According to LAK on r²SCAN geometries, an O atom (bonded to 1 In and 2 Ga; 2.87 Å from the defect) at an O vacancy (charge 0; the missing O was bonded to 1 In, 1 Ga and 1 Zn; nearest metals Ga at 1.5 Å, In at 1.7 Å, Zn at 2.0 Å, Ga at 3.1 Å and Zn at 3.5 Å) in In-Ga-Zn oxide (amorphous, 2:1:1 metal atomic ratio) (remark: such values missed their lab check; a learned potential made the glass) has a ¹⁷O QCC (C_Q) of 5.32 MHz. At the HSE06 on r²SCAN geometries level, an O atom (bonded to 1 In and 2 Ga at 1.82 to 2.07 Å) in amorphous ternary oxide containing indium and gallium in a mole ratio of 1 to 5 (quenched sample no. 1, free of defects) (remark: such values missed their lab check; a learned potential made the glass) shows a ¹⁷O QCC (C_Q) of 5.19 MHz.